Relaxed structures from a DFT study of these cases:
- the reaction Sc(PEt3)* + PEt3(g) → Sc(PEt3)2* at a top Sc atom (originally bonded to 5 F) on ScF3(100) at its fivefold site
- the reaction Sc(PEt3)2* + 3 F* → Sc vacancy + ScF3(PEt3)2(g) at a top Sc atom (originally bonded to 5 F) on ScF3(100) at its fivefold site
- the reaction Sc* + 3 F* → Sc vacancy + ScF3(g) at a top Sc atom (originally bonded to 5 F) on ScF3(100) at its fivefold site
- the reaction Sc* + 3 F* + 2 PEt3(g) → Sc vacancy + ScF3(PEt3)2(g) at a top Sc atom (originally bonded to 5 F) on ScF3(100) at its fivefold site
- the etch reaction ScF3(s) + 2 PEt3(g) → ScF3(PEt3)2(g) of bulk ScF3 (Pm-3m)
- a top Sc atom (originally bonded to 5 F) carrying 1 PEt3 on ScF3(100) at its fivefold site
- a top Sc atom (originally bonded to 5 F) carrying 2 PEt3 on ScF3(100) at its fivefold site

They can include metastable forms and reference structures, such as a clean host or a free molecule. Learned potentials proposed many of the starting structures, and made any amorphous part.

A slab (C12F90H30P2Sc30), relaxed in r2SCAN+rVV10 with the first 35 atoms held:
164
Lattice="12.7155 0 0 0 12.7155 0 0 0 32.5" pbc="T T F"
F 8.837 1.39 6.002
F 1.21 3.934 6.002
F 6.298 6.477 6
F 11.379 9.02 6.001
F 3.749 11.561 6.002
Sc 8.912 1.263 7.825
Sc 1.282 3.806 7.824
Sc 6.368 6.349 7.822
Sc 11.455 8.892 7.823
Sc 3.825 11.435 7.824
F 10.866 0.598 7.906
F 0.639 1.844 7.917
F 3.237 3.141 7.907
F 5.725 4.387 7.915
F 8.323 5.684 7.906
F 10.812 6.931 7.918
F 0.694 8.227 7.903
F 3.183 9.474 7.919
F 5.78 10.771 7.904
F 8.268 12.017 7.918
F 4.487 0.663 8.087
F 6.963 1.904 8.101
F 9.573 3.205 8.089
F 12.049 4.447 8.099
F 1.943 5.748 8.091
F 4.419 6.989 8.096
F 7.029 8.292 8.088
F 9.506 9.533 8.1
F 12.117 10.835 8.087
F 1.877 12.076 8.102
Sc 0.005 0.001 8.293
Sc 5.091 2.544 8.293
Sc 10.177 5.087 8.293
Sc 2.548 7.63 8.292
Sc 7.634 10.173 8.293
F 9.014 1.251 9.972
F 1.323 3.811 10.049
F 6.536 6.314 9.973
F 11.486 8.9 9.968
F 3.813 11.408 10.021
F 0.002 0.042 10.222
F 4.859 2.53 10.19
F 9.979 5.133 10.215
F 2.467 7.754 10.208
F 7.664 10.007 10.189
F 4.47 7.14 11.708
F 6.97 2.012 11.819
F 5.63 4.466 11.874
Sc 6.315 6.37 11.919
Sc 11.466 8.899 11.933
F 5.732 10.673 11.863
F 8.182 12.055 11.85
Sc 8.873 1.26 12.018
Sc 1.247 3.856 12.028
F 12.052 4.567 11.963
F 10.687 7.035 11.989
F 0.631 8.165 11.99
Sc 3.869 11.452 11.985
F 0.605 1.95 12.131
F 9.578 9.617 12.108
F 4.509 0.64 12.2
F 10.818 0.582 12.159
Sc 5.101 2.572 12.196
F 3.143 3.137 12.198
Sc 10.136 5.114 12.239
Sc 7.652 10.182 12.191
F 12.195 10.79 12.219
F 1.956 12.133 12.188
Sc 0.009 0.027 12.251
F 9.595 3.199 12.254
F 1.995 5.74 12.257
F 8.195 5.679 12.334
Sc 2.579 7.669 12.254
F 7.094 8.217 12.263
F 3.073 9.616 12.275
F 8.594 1.075 13.883
F 5.791 6.041 13.906
F 11.416 8.721 13.961
F 4.502 11.306 13.997
F 0.816 3.964 14.089
F 3.467 7.487 14.084
F 5.542 2.596 14.196
F 7.678 10.456 14.198
F 0.006 0.261 14.256
F 10.306 5.463 14.263
F 1.201 8.392 14.523
F 2.696 0.118 14.819
F 3.242 3.564 14.771
F 6.08 8.434 14.851
H 10.752 3.165 14.951
H 10.786 1.422 15.143
F 10.91 10.805 15.38
F 0.859 10.817 15.54
F 7.88 5.973 15.551
F 8.993 8.412 15.641
H 8.557 2.185 15.731
C 10.695 2.363 15.687
Sc 12.372 9.201 15.65
Sc 6.014 6.612 15.758
Sc 4.07 11.714 15.849
Sc 1.033 0.059 15.95
Sc 4.625 2.939 15.937
F 2.071 5.972 15.944
Sc 9.795 6.564 15.86
Sc 2.647 7.911 15.86
Sc 7.314 9.581 15.931
Sc 1.508 4.031 15.958
F 3.467 9.784 16.028
F 1.204 2.005 16.225
F 11.538 7.443 16.209
F 4.776 0.949 16.317
F 5.58 4.648 16.319
C 9.366 2.414 16.43
H 11.536 2.481 16.367
F 5.877 10.947 16.467
F 4.329 7.15 16.706
H 9.189 3.397 16.877
F 0.034 4.413 17.031
F 1.158 8.513 16.998
F 8.585 10.737 16.999
F 6.876 7.985 17.126
F 3.177 3.465 17.209
Sc 10.476 11.427 17.173
F 2.568 12.14 17.179
F 12.148 12.584 17.219
H 7.049 0.458 17.421
H 6.926 3.024 17.447
F 11.676 9.86 17.5
F 9.661 5.873 17.571
P 9.295 1.15 17.747
C 7.514 1.07 18.2
C 6.778 2.4 18.332
H 5.708 2.228 18.493
H 10.818 3.819 18.54
H 9.024 8.506 18.726
H 10.741 8.34 18.95
H 7.077 10.951 19.031
H 7.438 0.493 19.125
H 11.211 1.447 19.148
C 10.193 1.845 19.206
H 7.133 2.991 19.177
C 10.247 3.363 19.348
H 9.258 3.82 19.347
C 9.826 8.643 19.459
H 0.236 11.012 19.615
P 9.965 10.455 19.746
H 7.091 9.396 19.853
C 7.157 10.474 20.008
H 9.732 1.373 20.082
H 0.043 9.326 20.055
H 10.74 3.627 20.287
H 9.506 6.723 20.352
C 12.691 10.345 20.438
H 6.293 10.777 20.601
C 9.575 7.763 20.677
C 8.455 10.858 20.716
H 8.483 11.933 20.919
C 11.3 10.65 20.989
H 8.645 8.016 21.19
H 0.726 10.464 21.221
H 11.245 11.687 21.337
H 10.39 7.83 21.4
H 8.528 10.358 21.687
H 11.069 10.017 21.852

A slab (C12F90H30P2Sc30), relaxed in r2SCAN+rVV10 with the first 35 atoms held:
164
Lattice="12.7155 0 0 0 12.7155 0 0 0 32.5" pbc="T T F"
F 8.837 1.39 6.002
F 1.21 3.934 6.002
F 6.298 6.477 6
F 11.379 9.02 6.001
F 3.749 11.561 6.002
Sc 8.912 1.263 7.825
Sc 1.282 3.806 7.824
Sc 6.368 6.349 7.822
Sc 11.455 8.892 7.823
Sc 3.825 11.435 7.824
F 10.866 0.598 7.906
F 0.639 1.844 7.917
F 3.237 3.141 7.907
F 5.725 4.387 7.915
F 8.323 5.684 7.906
F 10.812 6.931 7.918
F 0.694 8.227 7.903
F 3.183 9.474 7.919
F 5.78 10.771 7.904
F 8.268 12.017 7.918
F 4.487 0.663 8.087
F 6.963 1.904 8.101
F 9.573 3.205 8.089
F 12.049 4.447 8.099
F 1.943 5.748 8.091
F 4.419 6.989 8.096
F 7.029 8.292 8.088
F 9.506 9.533 8.1
F 12.117 10.835 8.087
F 1.877 12.076 8.102
Sc 0.005 0.001 8.293
Sc 5.091 2.544 8.293
Sc 10.177 5.087 8.293
Sc 2.548 7.63 8.292
Sc 7.634 10.173 8.293
F 9.02 1.249 9.971
F 1.322 3.808 10.039
F 6.53 6.316 9.972
F 11.495 8.882 9.97
F 3.825 11.412 10.022
F 12.696 0.058 10.219
F 4.857 2.541 10.19
F 9.983 5.141 10.217
F 2.458 7.764 10.207
F 7.659 10.003 10.191
F 4.472 7.153 11.712
F 6.969 2.019 11.789
F 8.193 12.046 11.83
F 5.625 4.48 11.891
Sc 6.319 6.379 11.919
Sc 11.467 8.901 11.935
F 5.744 10.679 11.852
Sc 8.865 1.254 12.013
Sc 1.251 3.856 12.016
F 12.047 4.553 11.963
F 10.706 7.028 12.026
F 0.633 8.172 12.02
Sc 3.878 11.456 11.985
F 0.605 1.951 12.134
F 9.577 9.609 12.071
F 1.958 12.137 12.145
Sc 0.011 0.027 12.246
F 4.512 0.648 12.219
F 10.814 0.591 12.19
Sc 5.107 2.579 12.195
F 3.144 3.136 12.187
Sc 10.134 5.108 12.242
F 1.999 5.743 12.237
Sc 2.583 7.673 12.249
Sc 7.658 10.183 12.202
F 12.193 10.793 12.194
F 9.581 3.194 12.262
F 8.195 5.681 12.326
F 7.098 8.222 12.265
F 3.075 9.623 12.278
F 8.512 1.036 13.863
F 5.792 6.104 13.906
F 11.359 8.793 13.971
F 4.561 11.288 13.982
F 0.835 3.968 14.07
F 3.416 7.511 14.102
F 0.034 0.222 14.249
F 5.582 2.641 14.187
F 7.78 10.433 14.226
F 10.27 5.426 14.272
F 1.124 8.38 14.571
H 10.849 2.993 14.682
F 3.264 3.583 14.75
F 2.678 12.713 14.766
F 6.137 8.495 14.867
H 10.719 1.271 14.987
F 10.896 10.901 15.418
C 10.738 2.247 15.47
H 8.6 2.327 15.572
F 7.859 6.018 15.592
F 0.814 10.782 15.616
Sc 12.292 9.193 15.681
Sc 5.991 6.68 15.764
F 9.056 8.399 15.766
Sc 4.099 11.692 15.825
Sc 1.059 0.028 15.947
Sc 4.648 2.969 15.922
Sc 1.524 4.02 15.935
Sc 9.802 6.493 15.899
Sc 2.585 7.924 15.886
F 2.06 5.971 15.978
Sc 7.391 9.599 15.985
F 3.443 9.786 16.015
H 11.609 2.324 16.117
F 4.734 0.958 16.219
F 1.257 1.981 16.186
C 9.448 2.473 16.247
F 11.562 7.364 16.16
F 5.536 4.72 16.297
F 5.913 10.952 16.451
H 9.404 3.477 16.681
F 4.3 7.208 16.705
H 7.095 0.607 16.919
F 0 4.365 16.948
F 1.105 8.53 17.047
F 3.186 3.465 17.194
F 6.858 8.02 17.151
F 8.612 10.746 17.167
Sc 10.486 11.496 17.22
F 2.609 12.148 17.168
H 6.898 3.12 17.267
F 12.208 12.56 17.26
F 9.724 5.646 17.541
F 11.48 9.772 17.501
P 9.263 1.273 17.621
C 7.447 1.096 17.831
C 6.701 2.402 18.069
H 5.625 2.218 18.18
H 11.692 2.992 18.374
H 7.265 0.384 18.641
H 9.68 8.368 18.581
H 7.011 2.901 18.988
H 9.313 3.209 19.048
C 9.792 2.227 19.103
H 11.825 1.444 19.213
C 11.305 2.404 19.206
H 0.093 10.054 19.368
H 11.132 7.979 19.483
C 10.071 8.208 19.585
H 9.391 1.715 19.983
H 9.572 7.329 19.994
P 10.686 10.965 19.978
H 11.558 2.939 20.124
C 12.476 10.625 20.237
H 0.256 11.6 20.165
C 9.815 9.422 20.473
H 8.748 9.662 20.468
H 8.273 12.548 20.625
H 10.769 0.328 21.16
C 10.271 12.094 21.37
H 10.085 9.215 21.514
C 0.148 9.908 21.525
H 12.431 8.908 21.57
H 1.233 9.795 21.571
C 8.771 12.298 21.564
H 8.295 11.4 21.957
H 8.578 0.394 22.268
H 10.716 11.698 22.288
H 12.554 10.453 22.419

A slab (C12F90H30P2Sc30), relaxed in r2SCAN+rVV10 with the first 35 atoms held:
164
Lattice="12.7155 0 0 0 12.7155 0 0 0 32.5" pbc="T T F"
F 8.837 1.39 6.002
F 1.21 3.934 6.002
F 6.298 6.477 6
F 11.379 9.02 6.001
F 3.749 11.561 6.002
Sc 8.912 1.263 7.825
Sc 1.282 3.806 7.824
Sc 6.368 6.349 7.822
Sc 11.455 8.892 7.823
Sc 3.825 11.435 7.824
F 10.866 0.598 7.906
F 0.639 1.844 7.917
F 3.237 3.141 7.907
F 5.725 4.387 7.915
F 8.323 5.684 7.906
F 10.812 6.931 7.918
F 0.694 8.227 7.903
F 3.183 9.474 7.919
F 5.78 10.771 7.904
F 8.268 12.017 7.918
F 4.487 0.663 8.087
F 6.963 1.904 8.101
F 9.573 3.205 8.089
F 12.049 4.447 8.099
F 1.943 5.748 8.091
F 4.419 6.989 8.096
F 7.029 8.292 8.088
F 9.506 9.533 8.1
F 12.117 10.835 8.087
F 1.877 12.076 8.102
Sc 0.005 0.001 8.293
Sc 5.091 2.544 8.293
Sc 10.177 5.087 8.293
Sc 2.548 7.63 8.292
Sc 7.634 10.173 8.293
F 9.017 1.259 9.97
F 6.536 6.316 9.969
F 11.485 8.901 9.973
F 3.813 11.411 10.02
F 1.317 3.811 10.052
F 12.713 0.044 10.221
F 4.868 2.532 10.192
F 9.978 5.121 10.216
F 2.464 7.759 10.207
F 7.67 9.986 10.186
F 4.468 7.141 11.704
F 6.97 2.006 11.825
F 5.738 10.683 11.843
F 8.195 12.048 11.814
F 5.638 4.47 11.876
Sc 6.316 6.376 11.914
Sc 11.465 8.896 11.94
Sc 8.872 1.254 12.014
Sc 1.247 3.856 12.033
F 12.044 4.551 11.975
F 10.696 7.026 11.981
F 0.634 8.174 11.996
Sc 3.874 11.455 11.984
F 0.613 1.947 12.142
F 9.577 9.608 12.117
Sc 0.011 0.023 12.248
F 4.502 0.648 12.208
F 10.822 0.592 12.157
Sc 5.103 2.577 12.201
F 3.148 3.15 12.194
Sc 10.131 5.112 12.24
Sc 7.653 10.184 12.185
F 12.187 10.788 12.226
F 1.955 12.126 12.169
F 9.578 3.198 12.274
F 1.988 5.745 12.251
F 8.195 5.687 12.331
Sc 2.581 7.671 12.253
F 7.09 8.221 12.265
F 3.083 9.617 12.281
F 8.584 1.02 13.873
F 5.788 6.069 13.895
F 11.405 8.697 13.971
F 4.531 11.304 13.988
F 0.821 3.976 14.095
F 3.45 7.482 14.091
F 0.01 0.242 14.249
F 5.562 2.623 14.199
F 7.673 10.474 14.186
F 10.288 5.478 14.268
F 1.177 8.386 14.535
F 2.684 0.075 14.789
H 10.835 3.133 14.79
F 3.238 3.535 14.771
F 6.059 8.471 14.843
H 10.808 1.395 15.025
F 10.897 10.79 15.371
C 10.757 2.351 15.545
H 8.624 2.25 15.605
F 7.848 5.994 15.563
F 8.974 8.424 15.645
F 0.845 10.807 15.552
Sc 5.982 6.65 15.749
Sc 12.352 9.199 15.665
Sc 4.069 11.712 15.835
Sc 1.039 0.048 15.945
Sc 4.634 2.947 15.943
Sc 9.765 6.569 15.862
Sc 2.625 7.916 15.867
Sc 7.304 9.608 15.924
Sc 1.518 4.024 15.966
F 2.065 5.97 15.959
F 3.448 9.789 16.01
F 1.236 1.991 16.211
H 11.609 2.459 16.213
F 4.757 0.946 16.289
C 9.44 2.467 16.299
F 5.513 4.71 16.298
F 11.49 7.465 16.259
F 5.867 10.957 16.481
H 9.299 3.465 16.726
F 4.311 7.19 16.72
H 6.91 2.812 16.853
F 1.135 8.507 17.009
F 8.57 10.795 16.963
F 0.049 4.354 17.062
F 6.856 8.018 17.12
Sc 10.469 11.462 17.149
F 3.185 3.467 17.217
F 2.573 12.143 17.17
F 12.141 12.613 17.197
F 11.683 9.908 17.517
H 7.085 0.439 17.623
P 9.345 1.238 17.649
F 9.64 5.822 17.554
C 6.829 2.555 17.914
C 7.573 1.249 18.172
H 5.781 2.461 18.224
H 7.249 3.408 18.447
H 11.304 2.162 18.602
H 8.825 8.653 18.697
H 10.54 8.365 18.822
C 10.313 1.976 19.029
H 9.647 4.049 18.952
H 7.15 11.231 19.06
H 7.536 0.978 19.231
C 9.671 8.705 19.389
C 9.768 3.244 19.678
P 9.957 10.495 19.704
H 10.449 1.185 19.777
H 7.016 9.689 19.894
C 7.191 10.756 20.04
H 8.81 3.063 20.171
H 9.196 6.782 20.199
H 10.467 3.599 20.439
H 12.15 9.889 20.366
C 9.423 7.781 20.575
H 6.366 11.146 20.639
H 11.878 11.59 20.626
C 8.528 11.008 20.737
C 11.439 10.602 20.794
H 8.654 12.073 20.959
H 10.304 7.699 21.212
H 8.583 8.108 21.192
H 8.564 10.482 21.694
C 11.248 10.371 22.291
H 10.792 9.406 22.505
H 10.619 11.143 22.736
H 12.214 10.403 22.799

A slab (C12F90H30P2Sc30), relaxed in r2SCAN+rVV10 with the first 35 atoms held:
164
Lattice="12.7155 0 0 0 12.7155 0 0 0 32.5" pbc="T T F"
F 8.837 1.39 6.002
F 1.21 3.934 6.002
F 6.298 6.477 6
F 11.379 9.02 6.001
F 3.749 11.561 6.002
Sc 8.912 1.263 7.825
Sc 1.282 3.806 7.824
Sc 6.368 6.349 7.822
Sc 11.455 8.892 7.823
Sc 3.825 11.435 7.824
F 10.866 0.598 7.906
F 0.639 1.844 7.917
F 3.237 3.141 7.907
F 5.725 4.387 7.915
F 8.323 5.684 7.906
F 10.812 6.931 7.918
F 0.694 8.227 7.903
F 3.183 9.474 7.919
F 5.78 10.771 7.904
F 8.268 12.017 7.918
F 4.487 0.663 8.087
F 6.963 1.904 8.101
F 9.573 3.205 8.089
F 12.049 4.447 8.099
F 1.943 5.748 8.091
F 4.419 6.989 8.096
F 7.029 8.292 8.088
F 9.506 9.533 8.1
F 12.117 10.835 8.087
F 1.877 12.076 8.102
Sc 0.005 0.001 8.293
Sc 5.091 2.544 8.293
Sc 10.177 5.087 8.293
Sc 2.548 7.63 8.292
Sc 7.634 10.173 8.293
F 8.868 1.16 9.949
F 1.341 3.716 10.008
F 6.474 6.325 9.966
F 11.524 8.819 9.992
F 3.869 11.387 10.007
F 0.122 0.049 10.205
F 5.001 2.536 10.218
F 10.014 5.384 10.174
F 2.444 7.728 10.216
F 7.597 10.224 10.218
F 10.874 0.674 11.768
F 9.402 3.284 11.762
F 12 4.35 11.761
Sc 6.378 6.343 11.917
Sc 11.46 8.867 11.947
Sc 8.932 1.298 11.99
Sc 1.246 3.815 11.978
F 5.803 4.406 11.966
F 4.452 6.959 11.96
Sc 3.813 11.448 11.97
F 6.935 1.8 12.116
F 1.861 5.745 12.114
F 9.513 9.463 12.059
F 5.763 10.861 12.085
F 1.864 11.971 12.095
Sc 12.681 0.011 12.225
F 4.339 0.672 12.193
F 3.193 3.273 12.157
Sc 10.167 5.054 12.166
F 8.304 5.835 12.245
F 10.924 6.93 12.151
F 6.975 8.281 12.202
F 3.237 9.521 12.157
Sc 7.644 10.198 12.234
F 12.039 10.801 12.17
F 8.354 12.043 12.217
F 0.746 1.869 12.267
Sc 5.09 2.551 12.281
Sc 2.574 7.626 12.276
F 0.67 8.323 12.27
F 9.27 1.551 13.831
F 6.166 6.072 13.937
F 0.632 4.095 13.952
F 11.246 8.774 13.989
F 4.049 11.347 14.045
F 12.059 0.224 14.147
F 10.182 4.952 14.204
F 2.775 7.575 14.247
F 5.273 2.596 14.296
F 7.538 10.341 14.307
F 1.823 12.529 14.701
F 2.82 3.268 14.811
F 5.798 8.412 14.861
H 7.278 1.344 15.175
F 12.681 10.721 15.577
H 8.211 12.661 15.603
Sc 1.215 3.899 15.834
Sc 6.146 6.538 15.807
F 9.886 10.24 15.829
Sc 3.282 11.683 15.821
Sc 0.213 0.011 15.905
F 8.105 5.93 15.906
F 0.511 7.997 15.881
Sc 11.605 9.072 15.863
C 7.598 0.747 16.026
Sc 6.641 9.8 15.959
F 3.998 0.813 16.113
F 0.429 1.998 16.149
Sc 4.376 2.872 16.14
F 5.276 4.764 16.118
Sc 10.125 5.44 16.143
F 2.801 9.739 16.065
F 1.96 5.721 16.152
F 12.036 4.7 16.294
Sc 2.483 7.7 16.341
F 10.573 7.359 16.415
H 6.715 0.324 16.505
H 9.348 1.902 16.512
F 5.144 10.932 16.51
F 4.432 7.194 16.66
C 8.404 1.618 16.988
F 7.014 8.11 16.957
F 11.232 12.451 17.042
F 1.734 12.155 17.13
H 7.86 2.531 17.243
F 2.658 3.325 17.21
F 7.873 10.642 17.343
F 5.511 2.525 17.595
Sc 9.821 11.112 17.625
F 9.66 4.594 17.724
H 11.237 2.5 17.832
F 11.348 9.795 17.787
F 2.09 7.906 18.149
H 5.667 0.316 18.338
P 8.82 0.782 18.567
C 11.285 2.207 18.879
H 11.913 1.319 18.959
H 6.446 11.655 19.131
H 9.461 7.678 19.263
H 11.972 8.129 19.26
H 6.735 9.353 19.263
C 6.141 12.693 19.257
H 11.781 3.018 19.416
C 9.895 1.98 19.458
H 9.342 2.925 19.466
C 7.313 0.885 19.618
H 6.99 1.93 19.593
H 11.79 11.946 19.892
H 5.386 0.019 20.044
H 11.54 6.671 20.144
C 11.442 7.757 20.134
C 9.961 8.128 20.127
P 9.545 9.926 20.1
H 12.553 10.4 20.234
C 6.864 9.092 20.312
H 7.122 8.033 20.354
H 9.959 1.628 20.493
H 7.664 0.677 20.636
C 11.983 11.213 20.68
H 5.903 9.22 20.811
H 9.471 7.718 21.018
H 11.948 8.139 21.022
C 7.932 9.957 20.977
H 7.609 11 21.019
C 10.676 10.729 21.305
H 12.611 11.701 21.427
H 10.117 11.576 21.716
H 8.11 9.632 22.008
H 10.86 10.039 22.135

A slab (C12F90H30P2Sc30), relaxed in r2SCAN+rVV10 with the first 35 atoms held:
164
Lattice="12.7155 0 0 0 12.7155 0 0 0 32.5" pbc="T T F"
F 8.837 1.39 6.002
F 1.21 3.934 6.002
F 6.298 6.477 6
F 11.379 9.02 6.001
F 3.749 11.561 6.002
Sc 8.912 1.263 7.825
Sc 1.282 3.806 7.824
Sc 6.368 6.349 7.822
Sc 11.455 8.892 7.823
Sc 3.825 11.435 7.824
F 10.866 0.598 7.906
F 0.639 1.844 7.917
F 3.237 3.141 7.907
F 5.725 4.387 7.915
F 8.323 5.684 7.906
F 10.812 6.931 7.918
F 0.694 8.227 7.903
F 3.183 9.474 7.919
F 5.78 10.771 7.904
F 8.268 12.017 7.918
F 4.487 0.663 8.087
F 6.963 1.904 8.101
F 9.573 3.205 8.089
F 12.049 4.447 8.099
F 1.943 5.748 8.091
F 4.419 6.989 8.096
F 7.029 8.292 8.088
F 9.506 9.533 8.1
F 12.117 10.835 8.087
F 1.877 12.076 8.102
Sc 0.005 0.001 8.293
Sc 5.091 2.544 8.293
Sc 10.177 5.087 8.293
Sc 2.548 7.63 8.292
Sc 7.634 10.173 8.293
F 11.536 8.754 9.95
F 8.99 1.109 10.01
F 1.341 3.693 9.979
F 6.473 6.156 9.951
F 3.931 11.329 9.971
F 12.497 0.303 10.174
F 5.128 2.685 10.219
F 9.985 5.104 10.218
F 2.424 7.777 10.198
F 7.609 10.441 10.201
F 12.156 10.822 11.688
F 1.914 12.143 11.711
F 4.481 7.024 11.838
F 7.082 8.26 11.763
Sc 8.936 1.214 11.919
F 12.051 4.475 11.853
Sc 6.383 6.366 11.889
Sc 11.471 8.901 11.909
Sc 3.815 11.453 11.941
F 4.561 0.631 11.992
Sc 1.264 3.799 11.951
F 1.974 5.693 12.018
F 9.555 9.577 11.967
F 7.077 1.922 12.131
F 9.576 3.092 12.15
F 10.756 6.992 12.061
F 0.602 1.893 12.196
F 3.171 3.09 12.156
Sc 2.578 7.613 12.242
F 3.14 9.558 12.191
Sc 7.633 10.141 12.245
F 5.702 10.724 12.168
Sc 0.034 12.676 12.169
Sc 5.109 2.548 12.276
F 5.715 4.482 12.261
Sc 10.188 5.066 12.289
F 8.254 5.668 12.294
F 0.63 8.18 12.26
F 10.784 0.563 12.377
F 8.245 12.1 12.376
F 11.559 9.523 13.838
F 0.866 3.986 13.934
F 6.29 6.831 13.907
F 3.446 11.749 13.934
F 0.441 12.43 14.097
F 5.303 2.386 14.231
F 2.902 7.456 14.16
F 7.656 9.694 14.168
F 10.217 4.734 14.266
F 11.045 7.138 14.682
F 3.225 3.832 14.844
H 8.868 1.337 14.928
H 7.963 2.875 14.873
F 5.854 11.454 14.859
F 10.968 0.123 15.547
C 8.166 1.98 15.466
H 7.233 1.42 15.559
F 8.577 11.802 15.57
F 5.817 4.684 15.746
F 0.871 8.39 15.748
Sc 11.65 8.773 15.666
Sc 1.455 3.959 15.831
Sc 6.494 6.539 15.791
F 3.506 9.655 15.827
Sc 4.049 11.604 15.827
F 8.446 6.158 15.896
F 0.711 1.973 15.977
Sc 0.216 0.024 16.089
Sc 4.596 2.933 16.106
Sc 10.521 5.684 16.109
F 9.905 9.636 16.146
Sc 7.181 10.446 16.054
F 4.323 0.875 16.168
F 12.294 4.673 16.213
F 2.017 5.837 16.271
Sc 2.756 7.768 16.251
F 12.175 10.713 16.278
F 4.665 7.028 16.404
F 6.912 8.447 16.376
F 2.093 12.048 16.425
H 9.759 2.779 16.687
C 8.748 2.383 16.818
Sc 10.128 11.578 16.965
F 2.818 3.21 17.139
F 11.219 7.364 17.079
F 5.485 10.955 17.156
H 8.148 3.177 17.269
F 5.601 2.958 17.667
F 10.008 4.957 17.742
F 8.261 10.737 17.708
F 11.939 12.688 17.793
H 6.671 0.276 17.941
P 8.936 1.054 18.076
F 2.509 8.111 18.054
H 12.603 8.698 18.385
H 9.39 8.412 18.46
C 7.257 0.746 18.734
H 6.785 1.709 18.924
H 0.477 10.264 18.865
H 10.75 2.262 19.039
C 12.567 9.429 19.195
P 10.857 10.112 19.257
C 9.795 1.921 19.448
H 8.826 3.864 19.374
C 9.648 8.741 19.469
H 7.7 11.61 19.787
H 10.818 6.96 19.859
H 8.75 9.237 19.853
C 7.249 12.583 19.981
C 9.034 3.076 20.094
H 11.923 0.014 20.182
H 10.038 1.158 20.192
C 10.023 7.54 20.327
H 1.488 8.55 20.255
H 6.222 12.413 20.308
H 9.161 6.877 20.428
H 8.095 2.743 20.537
C 0.444 8.794 20.452
H 12.648 7.873 20.721
H 7.782 0.342 20.808
H 9.64 3.514 20.891
C 10.814 10.988 20.874
H 9.825 11.449 20.949
C 11.912 12.039 21.024
H 0.184 11.58 21.077
H 10.341 7.827 21.331
H 0.405 9.462 21.313
H 10.875 10.245 21.675
H 11.767 12.615 21.94
